DFT results

[r2SCAN+D3(BJ)-ATM] cubic Ba₂ZrTiO₆ (Fm3̄m), neutral Fᵢ center, 30 atoms per supercell, pure elements as reference (remark: doubtful: it includes the strain energy of another functional's geometry): formation energy = 0.38 eV
[DFT-LDA] MgZn3O4 (I4/mmm), neutral Zn vacancy (site 1 of 2), 40-atom cell, from the pure elements (remark: doubtful: it includes the strain energy of another functional's geometry): formation energy = 3.91 eV
[r2SCAN+D3(BJ)] trigonal AgSbTe₂ (P3̄m1), neutral v_Te center (next to 6 Sb), 36 atoms per supercell, pure elements as reference (remark: doubtful: the cells may differ in a second way, such as a distortion that only some of them made, so their differences needn't come from the stated change): formation energy = -0.60 eV
[SevenNet-0 (machine-learned potential)] rhombohedral Y₈As₃PS₄ (R3̄m), neutral As_S center (site 2 of 2), 32 atoms per supercell, pure elements as reference: formation energy = 1.15 eV